First-principles data

r²SCAN gives the (100) zircon-type GdVO4 surface an ionization potential of 7.52 eV.
HSE gives La2HfSe5 in Pnma a complexity factor of the holes in HSE06 of 0.9, a hole mass in HSE06, in the lightest direction of 0.33 mₑ, a hole mass in HSE06, in the heaviest direction of 0.87 mₑ, a least vertical distance from the holes' band to the next, near its edge, in HSE06 of 0.22 eV, an assured complexity factor of the holes in HSE06 of 0.9 and an assured density-of-states mass of the holes in HSE06 of 0.45 mₑ.